DFT results

We ran MACE-MPA-0 (machine-learned potential) on L10 AuAg in P4/mmm, No. 123 ([100] axis strained by +3%, remaining dimensions unchanged) (remark: without LO-TO splitting) and found that its highest-frequency Γ mode without LO–TO splitting is 126 cm^-1.
We ran MACE-MPA-0 (machine-learned potential) on Pb₃C₂Ge in C222₁, No. 20 (remark: without LO-TO splitting) and found that its highest-frequency Γ mode without LO–TO splitting is 393 cm^-1.